{"formula": "acac* → CH₃C(O)CHC(CH₂)O* + H* on Co/Si-terminated CoSi(100)", "case": "acac: acetylacetonate", "xc": "r2SCAN+rVV10//rev-vdW-DF2", "remark": "not checked against measurements; the slab's lower magnetic state isn't used", "reaction energy (each species adsorbed separately) [eV]": 0.13}